{"formula": "ilmenite-type MgGeO3", "sg": "R-3", "case": "(0001) surface plane, 18.3 Å film", "xc": "PBEsol", "ionization energy [eV]": 5.84}